Simulation summary

P3 Sc4 Se1 [Pm-3m] | TPSS | ΔH_f: -1.67 eV/atom
half-Heusler LiAlGe | DFT-LDA | ΔH_f: -0.33 eV/atom
C1 Ge2 Si2 Sn3 [Amm2] | PET-MAD-S 1.6 (machine-learned potential) | ΔH_f: 0.51 eV/atom
Bi1 N1 O1 Th2 [P3m1] | r²SCAN | ΔH_f: -2.21 eV/atom
Hf3 N4 Ta1 [P-6m2] | GGA-PBEsol | ΔH_f: -1.68 eV/atom
SrCd2Ge2 [I4/mmm] | PBEsol+D3 (remark: doubtful: it includes the strain energy of another functional's geometry) | ΔH_f: -0.36 eV/atom
ordered Zn0.5Cd0.5Se [P4/mmm] | BEEF-vdW | ΔH_f: -0.41 eV/atom
Cd2 Cu1 O4 Zn1 [P-42m] | r²SCAN (remark: doubtful: it relaxed to a cell whose proportions differ from the given one's by over 8%) | ΔH_f: -1.09 eV/atom
SrAs2 [P21/m] | AM05 | ΔH_f: -0.82 eV/atom
Hf2CuAl [Amm2] | vdW-DF3-opt2 | ΔH_f: -0.25 eV/atom
I4 K2 Sr1 [C2/m] | GGA-PBEsol | ΔH_f: -1.72 eV/atom
B1 Pt6 Y2 [Fm-3m] | HSE | ΔH_f: -1.14 eV/atom
ordered Cd0.75Hg0.25Se0.5S0.25Te0.25 [Cm] | PET-MAD-S 1.6 (machine-learned potential) | ΔH_f: -0.60 eV/atom
Ca1 Ge1 Ni1 Si2 [I4mm] | RPA@r2SCAN | ΔH_f: -0.36 eV/atom
Al1 B3 Ga1 N5 [R3m] | r2SCAN+D4 | ΔH_f: -0.92 eV/atom
Hg1 Pb1 Se1 Te1 [P3m1] | HSE | ΔH_f: -0.28 eV/atom